Computed values

crystal  space group  functional  ε1 at 633 nm  imaginary permittivity ε″ at 633 nm
SnGaPt2  P2_1/m, monoclinic  r2SCAN  -6.0  12